RPBE//r2SCAN+rVV10 predicts that the removal of one surface atom as H2O(g) on tetragonal SrTiO$_3$(001) (SrO termination), clean at the outset, carrying 7.4 adsorbed HF per nm² (1.21 nm² slab cell) (remark: not checked against measurements; a rebuilt layer, which a real surface needn't reach; an upper bound) has a removal energy (at the easiest site found, with any ligands taken from the surface) of 0.45 eV.
RPBE gives S segregant at the Σ3 (111)[1$\bar{1}$0] STGB in bcc W (area per solute atom of 0.70 nm²) (remark: only its sign in r2SCAN was checked against measurements) a Rice-Wang change in the work of separation per solute atom (negative if embrittling) (solute at its most stable site on either fracture surface) of -2.17 eV.
RPBE predicts that diffusion of Ru along the fcc Rh Σ5 (310)[001] symmetric tilt GB (remark: the same calculation in r2SCAN missed its lab check; may depend on the cell's width; not relaxed in its magnetic state) has an activation energy in the easiest direction minus the bulk's of -2.40 eV and an activation energy in the easiest direction minus the bulk's, plus the segregation energy of -2.48 eV.
optB88-vdW on rev-vdW-DF2 geometries gives an ordered monolayer of the aminosilane C16H37NSi (O-H* + R-SiMe2(NMe2) → O-SiMe2R* + HNMe2, R = dodecyl) on hydroxylated wurtzite ZnO(0001), with 5.6 bridging OH per nm² (2.22 molecules per nm², 2 per cell) (remark: not checked against measurements; the polar slab has an unscreened field) a reaction energy per molecule (from the uncoated surface and the gas, negative if favourable) of -2.09 eV.
r2SCAN predicts that an O atom (neighbours Zn at 1.91 Å (which has 4 O), In at 2.00 Å (4 O), In at 2.02 Å (5 O)) in amorphous 5:1:3 indium-gallium-zinc oxide (defect-free, melt-quenched sample 5) (remark: not checked against measurements; a learned potential made the glass) has an initial-state O 1s binding-energy shift (relative to its element's mean in the defect-free film) of -0.38 eV.
r2SCAN-D4/SMD//B3LYP-D4 gives the wet-etch step in which HF and H$_3$O⁺ in water jointly break the Zr-O bond of the ZrO$_2$ cluster model Zr(OH)F$_2$-OZr(OH)$_3$ (3 more waters included explicitly, 1 mol dm⁻³ etchant with its components already associated, metal first takes up the new ligand) (remark: this method missed its lab check; includes the metal's uptake of water; the metal may hold too few waters; forms with a further bridge, which can be much lower, were left out) a Gibbs energy of the product complex relative to the separated reactants (25 °C) of -146.3 kJ/mol.
HSE06 at r2SCAN's lattice predicts that the (B$_\text{Ga}$–Ga$_\text{i}$) defect complex in wurtzite GaN (charge +1, Cs symmetry, local vibrational mode: the 2nd highest of 2, in a phonon gap) (remark: its lab check passed, but had no case like this) has a harmonic wavenumber of 499 cm-1.
r2SCAN+rVV10 predicts that the band of the symmetric Si-H stretch of SiH3 bonded to Si (2 modes per cell) at the reacting site after the step Si2H6(g) → SiH3* + SiH3* (at the two atoms of one dimer (bare Si and bare Si)) on Si$_{0.75}$Ge$_{0.25}$(001)-(2×1) with all other surface sites capped by H (2.4 nm² per periodic cell) (remark: not checked against measurements; the product may have lower forms) has an infrared intensity (per cell, field normal to the surface) of 35 km/mol.
LAK on r2SCAN geometries gives an O atom (bonded to 4 In; 3.70 Å from the defect) at interstitial H (charge -1; as a hydroxyl; nearest metals In at 2.7 Å, Zn at 2.7 Å, Ga at 2.8 Å, Zn at 2.8 Å and Zn at 3.3 Å) in amorphous 5:1:6 indium-gallium-zinc oxide (remark: such values missed their lab check; a learned potential made the glass; it may ionize in a larger cell; metals trap two of the electrons, and in HSE06 such forms are almost never as stable as charge +1) a quadrupole coupling C_Q of ¹⁷O of -2.35 MHz.
harmonic transition-state theory on r2SCAN+rVV10//rev-vdW-DF2 predicts that the step Co(CH$_2$CHCH$_2$)* + H* ⟶ CH$_3$CHCH$_2$* + Co* on the mixed Co/Si-terminated CoSi$_2$(110) slab (remark: the same calculation in rev-vdW-DF2 missed its lab check on barriers; the saddle is only one stage's, and another may be higher; DFT didn't follow the whole path) has a log10 of the forward rate constant in s⁻¹ (200 °C, per site at unit coverages) of 6.9, a log10 of the forward rate constant in s⁻¹ (300 °C, per site at unit coverages) of 8.0, a log10 of the forward rate constant in s⁻¹ (400 °C, per site at unit coverages) of 8.8 and a log10 of the backward rate constant in s⁻¹ (300 °C, per site at unit coverages) of 2.2.
r2SCAN gives the (Al$_\text{Si}$–Cu$_\text{i}$) defect complex in low quartz (SiO$_2$) (charge 0, atom: O with 1 Si at 1.61 Å, 1 Al at 1.77 Å and 1 Cu at 2.11 Å, 1.8 Å from the defect) a Bader charge of O (ground state) of -1.59 e and a change in the Bader charge of O (from the perfect crystal) of 0.04 e.
r2SCAN ΔSCF on r2SCAN+rVV10 geometries predicts that a C atom (bonded to 2 H and 2 C; one of 2 alike) of intact adsorbed butanal on a-Si$_2$N$_2$O whose surface holds 1.7 NH$_2$, 3.4 OH and 3.4 NH per nm² (0.85 nm⁻² coverage) (remark: not checked against measurements; one small patch, and a learned potential made the glass; the surface is metastable, as it has a lower form) has a core-level C 1s binding-energy shift (relative to C bonded to 2 H and 2 C in gaseous butanal, a mean over 2 such atoms) of -0.92 eV, an initial-state part of the C 1s shift (relative to C bonded to 2 H and 2 C in gaseous butanal, a mean over 2 such atoms) of -0.03 eV and a final-state (screening) part of the C 1s shift (relative to C bonded to 2 H and 2 C in gaseous butanal, a mean over 2 such atoms) of -0.89 eV.
ωB97X-D3(BJ) predicts that the transition state of the gas-phase abstraction Pt(MeCp)(CH3)3 + Br → Pt(cyclo[C(CH2)CHCHCHCH])(CH3)3 + HBr (S = 1/2 pathway) has a magnitude of the imaginary frequency of 201 cm-1, a total Hirshfeld charge on the first reactant's atoms of 0.24 e and a net spin population on the first reactant's atoms of 0.79.
HSE06 predicts that the (S$_\text{O}$–Cu$_\text{i}$) defect complex in monoclinic HfO$_2$ (space group No. 14) (charge +2, spin 1/2, on the O site with 3 Hf at a mean 2.08 Å, about C1 symmetry, nucleus: S with 1 Cu at 2.25 Å and 3 Hf at 2.40 to 2.49 Å, part of the defect, 2.25 Å from the atom with the most spin) has a quadrupole coupling eQVzz/h of ³³S of -17.3 MHz, a field-gradient asymmetry η of 0.36, a net spin on the atom (in its Voronoi cell) of 0.134 electrons, a net s spin on the atom (in its PAW sphere) of 0.004 electrons, a net p spin on the atom (in its PAW sphere) of 0.093 electrons and a net d spin on the atom (in its PAW sphere) of -0.002 electrons.
r2SCAN-D4//ωB97X-D3(BJ) gives the reactant complex of the gas-phase reaction Hf(CH3O)(MeCp)2(CH3) + cyclo[OSiH2OSiH2OSiH2] → Hf(OSiH2OSiH2OSiH2OCH3)(MeCp)2(CH3) (singlet; second reactant: a molecular model of a siloxane ring of three Si; surface modeled: silica) (remark: not checked against measurements) an enthalpy at 298 K relative to the separated reactants of -14.3 kJ/mol.
PBEsol gives the band of the Si-H stretch of SiH bonded to three Si (the 2nd highest in wavenumber of 3 such; 2 modes per cell) at the reacting site after the step Si-H* + Ir(acac)3 → Si-Ir(acac)2* + Hacac on hydrogen-terminated silicon (100)-(2×1) with one hydrogen atom at each end of every dimer (1.2 nm² per periodic cell) (remark: the product may have lower forms) a harmonic wavenumber (intensity-weighted mean) of 2128 cm-1.
r2SCAN with semicore states gives an O atom (bonded to 2 In and 1 Ga at 1.91 to 2.12 Å) (the higher in coupling of 2 such) in amorphous In-Ga oxide (In:Ga = 1:1) (defect-free, quenched sample 8) (remark: such values missed their lab check; a learned potential made the glass; the sign means little, as η is near 1) a quadrupole coupling C_Q of ¹⁷O of 3.90 MHz.
LAK on r2SCAN geometries predicts that a Zn atom (neighbours O at 1.94, 2.03, 2.05 and 2.18 Å; nearest metal Zn at 2.94 Å; 5.17 Å from the defect) at an O vacancy holding one H (charge 0; as H on metal; the missing O was bonded to 2 Ga and 1 Zn; nearest metals Ga at 1.8 Å, Ga at 1.8 Å, Zn at 1.9 Å, Zn at 3.3 Å and Zn at 3.4 Å) in amorphous gallium-zinc oxide (1:5 Ga:Zn) (remark: not checked against measurements; a learned potential made the glass; it may ionize in a larger cell; the isotropic part lacks core polarization; this form is never the stable one in HSE06) has an isotropic ⁶⁷Zn hyperfine coupling of 9.9 MHz, a principal ⁶⁷Zn hyperfine value (smallest in size) of 9.2 MHz, a principal ⁶⁷Zn hyperfine value (middle in size) of 9.4 MHz and a principal ⁶⁷Zn hyperfine value (largest in size) of 11.2 MHz.
r2SCAN on HSE06 geometries predicts that Na on C's site in C (space group Fd-3m) (charge -1, spin 1, about C2v symmetry, nucleus: C with 4 C at 1.52 to 1.54 Å, 3.65 Å from the atom with the most spin, mean of 6 alike) has a net spin on the atom (in its Voronoi cell) of 0.012 electrons.
B2GP-PLYP-D3(BJ)//ωB97X-D3(BJ) predicts that gaseous Cr(CO)4(OH2)⁺ (quartet, cation of: aquatetracarbonylchromium) (remark: a ground state's spin is unsure; spin-contaminated) has an electronic energy of the doublet relative to the quartet of -0.29 eV and an electronic energy of the sextet relative to the quartet of 0.36 eV.
harmonic transition-state theory on optB88-vdW//rev-vdW-DF2 gives the step Si$_2$H$_6$* + Br* -> SiH$_3$SiH$_2$* + HBr* on Si-terminated tetragonal WSi$_2$(112) at 6.4 Br per nm² precoverage (slab cell with a surface area of 1.24 nm²) (remark: the same calculation in rev-vdW-DF2 missed its lab check on clean surfaces' barriers; the surface itself rearranges; the layer rearranges into a higher form than its reference, and a lower one may exist; the layer has a lower arrangement that the search missed) a log10 of the forward rate constant in s⁻¹ (200 °C, per site at unit coverages) of -10.5, a log10 of the forward rate constant in s⁻¹ (300 °C, per site at unit coverages) of -6.5 and a log10 of the forward rate constant in s⁻¹ (400 °C, per site at unit coverages) of -3.7.
TASK on r2SCAN geometries gives R3m InGaZnO$_4$ with Ta substituted for 4% of the Ga atoms (4.9×10²⁰ cm⁻³) (periodically doped crystal, Ga and Zn segregated by layer, neutral dopants, cell held at the pristine r2SCAN size and shape, no spin-orbit interaction) (remark: not checked against measurements) a shift of the valence band edge on doping (aligned at the host's cores) of -0.016 eV, a spectral weight kept by the valence band edge of 91 %, a share of the valence band edge on Ta of 0.0 %, a shift of the conduction band edge on doping (aligned at the host's cores) of -0.051 eV, a spectral weight kept by the conduction band edge of 99 % and a share of the conduction band edge on Ta of 0.5 %.
RPBE//r2SCAN+rVV10 gives the reaction Cl(g) + H* → HCl(g) (abstraction by a radical) at a surface C atom on (110) diamond surface with H coverage (in-plane supercell area 1.07 nm²) (remark: r2SCAN+rVV10 missed its lab check on barriers; no saddle was found; the surface has already gained unpaired spins) an activation barrier (from the adsorbed state) of 0.63 eV.
HSE06 on r2SCAN geometries gives hexagonal wurtzite-phase CdSe, space group P6₃mc (No. 186), with Ga on 6.25% of the Cd sites (1.1×10^21 cm^-3) (ordered neutral dopants, r2SCAN+rVV10 lattice parameters of the pristine host, spin-orbit coupling neglected) (remark: this method missed its lab check) a calculated change in the band gap on doping (between the host-like band edges) of -0.375 eV.